Calculated properties

MoCpN(CO)2 adsorbed on Mo(110) by optB88-vdW//rev-vdW-DF2 (remark: the same calculation in rev-vdW-DF2 missed its lab check) → formation energy w.r.t. Mo(s) + CH<sub>4</sub>(g) + H<sub>2</sub>O(g) + NH<sub>3</sub>(g) + H<sub>2</sub>(g) 3.51 eV
the reaction RuO(acac)* → RuO* + acac* on Ru(10-15), acac: acetylacetonate by RPBE//rev-vdW-DF2 → forward barrier E<sub>a</sub>,fwd, referenced to the adsorbed reactant 0.78 eV
W (Im-3m), He trapped at a vacancy by r2SCAN meta-GGA (remark: not checked against measurements) → base-10 logarithm of the number of vacancies per host atom needed to bind half of the helium atoms at 100 °C -64.3, base-10 logarithm of the number of vacancies per host atom needed to bind half of the helium atoms at 400 °C -35.3, base-10 logarithm of the number of vacancies per host atom needed to bind half of the helium atoms at 800 °C -21.8
the reaction Cu(dmap)* + H* → Cu* + Hdmap* on Cu(111), Hdmap: 1-dimethylamino-2-propanol, dmap: 1-dimethylamino-2-propoxide by harmonic transition-state theory on r²SCAN+rVV10//rev-vdW-DF2 (remark: the same calculation in rev-vdW-DF2 missed its lab check on barriers; the saddle is only one stage's, and another may be higher; DFT didn't follow the whole path) → log10(k<sub>f</sub>/s⁻¹) at 200 °C, per site at unit coverages 2.3, log10(k<sub>f</sub>/s⁻¹) at 300 °C, per site at unit coverages 4.3, log10(k<sub>f</sub>/s⁻¹) at 400 °C, per site at unit coverages 5.7, log10 of the site-normalized backward rate constant in s⁻¹ at unit coverages, 300 °C 12.1